Simulation summary

- a-InGaZnO4, O atom (bonded to 1 In, 1 Ga and 1 Zn at 1.82 to 2.25 Å), pristine, quenched model 5: r2SCAN (remark: such values missed their lab check; a learned potential made the glass) ¹⁷O QCC (C_Q) 4.14 MHz, asymmetry parameter of the nuclear quadrupole interaction 0.78